Calculated properties

monoclinic ZnSiPAs (space group Cc, #9), (010) face, thickness t = 7.7 Å by HSE06@PBE → CBM depth below vacuum 4.31 eV